DFT results

| compound | system | functional | remark | result |
|---|---|---|---|---|
| interstitial H in non-crystalline Ga2O3 | model 2 (180 atoms/cell), Fermi level at E_C, reservoir ½H2 | r2SCAN meta-GGA | a learned potential made the glass; not checked against measurements; includes a lasting rearrangement of the glass | defect formation energy at the lowest-energy site (q = -1, OH beside two trapped electrons) 0.31 eV |
| indium zinc oxide (amorphous, 2 In per 1 Zn) | In atom (bonded to 6 O; 2.19 Å from the defect) at an O vacancy (charge +2; the missing O was bonded to 3 In; nearest metals In at 2.2 Å, In at 2.4 Å, In at 2.6 Å, In at 3.2 Å and Zn at 3.3 Å) | r2SCAN meta-GGA | such values missed their lab check, which had only other elements; a learned potential made the glass | quadrupole coupling constant C_Q of ¹¹⁵In -152 MHz; quadrupolar asymmetry parameter η_Q 0.66 |
| clean Ru(0001) | reaction HfI4 → HfI3* + I* at a full inhibitor layer of 3-hexyne (bound by hexyne → C6H9* + ½ H2; 3.2 per nm²), less one molecule per cell,, A = 1.57 nm², P = 10 Pa | transition-state theory on rev-vdW-DF2//r2SCAN+rVV10 | not checked against measurements; from a constrained structure, not a true saddle; other bonds change too; the inhibitors move aside, over an unknown barrier; the rate leaves out the wait in a deeper state, so may be far too fast; the top may be a constrained point on the way into the layer; with estimated vibrations | common logarithm of the net per-site reaction rate in s⁻¹ at 150 °C, competition from other reactions ignored -2.2; common logarithm of the net per-site reaction rate in s⁻¹ at 250 °C, competition from other reactions ignored -1.9; common logarithm of the net per-site reaction rate in s⁻¹ at 350 °C, competition from other reactions ignored -2.8 |
| the gas-phase dissociation W(CO)(NH3)⁺ → W(CO) + NH3⁺ | - | ωB97M-V//ωB97X-D3(BJ) | not checked against measurements; a ground state's spin is unsure | dissociation energy at 0 K 5.92 eV |
| a bilayer of α-In2Se3 (fourfold side up) on α-In2Se3 (fourfold side down) in AbBcA BaCcB stacking | at +2% biaxial strain, sites lettered from the bottom, anions in capitals | optB86b-vdW | not checked against measurements | vacuum-aligned VBM (upper-side vacuum) -5.213 eV; CBM vs. vacuum (top surface) -4.868 eV |
| gas-phase dissociative ionization e⁻ + AlHEt2 → AlEt2 + H⁺ + 2 e⁻ | - | PBE0-D3(BJ)//ωB97X-D3(BJ) | not checked against measurements | thermochemical threshold E_th(0 K) 17.02 eV |
| solid Ga2(C6H12NO)2(Me)4 (C6H12NO has SMILES CC([O-])=NC(C)(C)C) | molecular crystal, space group P-1, hypothetical packing copied from the Al analogue | r2SCAN+rVV10//rev-vdW-DF2 | the same calculation in rev-vdW-DF2 missed its lab check on differences between like compounds; melting and decomposition are ignored; a free molecule has an imaginary mode | vapour pressure at -25 °C expressed as log₁₀(p/Pa) -1.6; vapour pressure at 25 °C expressed as log₁₀(p/Pa) 1.3; vapour pressure at 75 °C expressed as log₁₀(p/Pa) 3.4; T_sub at a vapor pressure of 1 Torr 315 K |
| Al1 N1 | Si_Al-V_N pair, charge-state-specific ground-state geometry | DD-r2SCAN | not checked against measurements | defect relaxation volume in charge state +1 at E_F = E_VBM -2.4 Å³; defect relaxation volume in charge state +1 at E_F = E_CBM 4.6 Å³; gradient of formation energy against tensile biaxial strain, (001) plane, charge +1, p-type limit (E_F at VBM) 123 meV/%; minimum ∂E_form/∂ε over orientations, uniaxial tension along [100] with lateral relaxation, charge state +1, Fermi level at E_v 14 meV/%; strain coefficient of the formation energy (tension positive) for uniaxial loading along [100] with free lateral relaxation, most positive over orientations, charge +1, Fermi level at E_V 103 meV/% |